When La₂YLuO₆ (P3m1) is calculated with PBE, the lattice parameter a is 3.798 Å, the unit cell dimension c is 12.06 Å, the calculated density is 7.029 g/cm³ and the mean distance to the closest neighbouring atom is 2.316 Å.
When SbB₂As₃ (P6̄m2) (-1% (0001) biaxial strain) is calculated with PBE+D3(BJ), the lattice parameter a is 3.407 Å and the calculated density is 5.015 g/cm³.
We ran PBE on ferric oxide (R3̄c) (+2% uniaxial deformation along [112̄0]) and found that its lattice parameter a is 4.767 Å, its unit cell dimension c is 13.26 Å, its calculated density is 6.006 g/cm³, its mean distance to the closest neighbouring atom is 1.894 Å, its shortest O nearest-neighbour distance is 1.890 Å and its largest O–ligand distance in the first coordination shell is 1.972 Å. In the lab, unstrained Fe2O3 (hematite, R-3c) shows a = 5.039 Å (powder, natural sample, XRD Rietveld refinement) and a density of 5.27 g/cm³ (298 K).
We ran PBE on Cr4Nb2Ge5 (Ibam) and found that its lattice parameter a is 7.744 Å, its b is 16.28 Å and its unit cell dimension c is 5.038 Å.